DFT results

Mg2IrAl3 [P63/mmc]
functional: r²SCAN
elastic stiffness C11: 173 GPa
elastic stiffness C12: 70.3 GPa
elastic stiffness C13: 64.4 GPa
elastic stiffness C33: 236 GPa
elastic stiffness C44: 63.8 GPa

AgYSe2 [No. 19]
functional: r²SCAN
elastic stiffness C11: 79.0 GPa
elastic stiffness C12: 38.1 GPa
elastic stiffness C13: 44.3 GPa
elastic stiffness C22: 81.6 GPa
elastic stiffness C23: 47.0 GPa
elastic stiffness C33: 98.1 GPa

CaAl2O4 (calcium monoaluminate) [No. 4]
functional: r²SCAN
elastic stiffness C44: 49.8 GPa
elastic stiffness C55: 62.4 GPa
elastic stiffness C66: 45.4 GPa
elastic stiffness C15: 12.8 GPa
elastic stiffness C25: -2.3 GPa
elastic stiffness C35: 5.9 GPa

C6H15ClN2S [No. 2]
functional: r2SCAN+rVV10
elastic stiffness C45: 0.3 GPa
elastic stiffness C46: 0.3 GPa
elastic stiffness C56: 0.2 GPa